Calculated properties

The reaction Ru(PhEt)(Et-chd) → Ru(PhEt)* + Et-chd (Ru(PhEt)(Et-chd) = (1-ethyl-1,4-cyclohexadiene)(ethylbenzene)ruthenium) at a full inhibitor layer of acetic acid (bound by AcOH + OH* → C2H3O2* + H2O; 3.4 per nm²), less one molecule per cell, on amorphous SiO2 film surface with an areal OH density of 4.1/nm² (1.45 nm² surface unit cell) was studied in optB88-vdW//r2SCAN+rVV10 (remark: not checked against measurements; from a constrained structure, not a true saddle; one patch of a glass that a learned potential made; the constraint may raise the top; the slab has a lower form; the true top may be higher), where its saddle-point energy relative to the isolated reactants equals 1.40 eV and its shift of the transition-state energy by the inhibitor, inhibited less uninhibited surface, each at its best site equals 1.42 eV.

Within optB88-vdW//r2SCAN+rVV10, the reaction [C7H7N]H* + HfCl4 → [C7H7N]HfCl3* + HCl at a full inhibitor layer of p-toluidine (bound by toluidine → C7H8N* + ½ H2; 2.0 per nm²) on clean W(110) (1.48 nm² surface unit cell) (remark: not checked against measurements) is found to have a saddle-point energy relative to the isolated reactants of 0.43 eV, an activation barrier from the adsorbed state of 1.74 eV, a reaction energy from the separated reactants to the adsorbed products of 0.30 eV and a ΔE, separated reactants → separated products of 0.65 eV.

The reaction HfCp(NMe2)3 → Hf(C5H5)(NMe2)2* + NMe2* (opening one of the surface's Si-N bonds; HfCp(NMe2)3 = (cyclopentadienyl)tris(dimethylamido)hafnium) on amorphous Si3N4 bearing 4.3 fluorine atoms and 4.3 NH groups per square nanometer (1.16 nm² surface unit cell) was studied in optB88-vdW//r2SCAN+rVV10 (remark: r2SCAN+rVV10 missed its lab check on barriers; a higher saddle may lie on the way; crowded by its periodic images; its edge-sharing tetrahedra may be unusually reactive; one patch of a glass that a learned potential made; the saddle covers only part of the step; the slab has a lower form), where its saddle-point energy relative to the isolated reactants equals -1.00 eV.

Within optB88-vdW//r2SCAN+rVV10, the reaction HfCp(NMe2)3 → C11H22HfN3* + H* (by C-H scission; HfCp(NMe2)3 = (cyclopentadienyl)tris(dimethylamido)hafnium) at a full inhibitor layer of isopropanol (bound by iPrOH → C3H7O* + ½ H2; 3.8 per nm²), less one molecule per cell, on clean Ru(0001) (1.57 nm² surface unit cell) (remark: not checked against measurements; an unconfirmed saddle; the inhibitors move aside, over an unknown barrier) is found to have a saddle-point energy relative to the isolated reactants of -0.65 eV, an activation barrier from the adsorbed state of 0.54 eV and a shift of the transition-state energy by the inhibitor, inhibited less uninhibited surface, each at its best site of 1.52 eV.